Task: estimate the GFN1-xTB (tight binding) result for SiSn (P63mc, hexagonal).
Answer: energy per atom referenced to the P-3m1 structure 145.0 meV/atom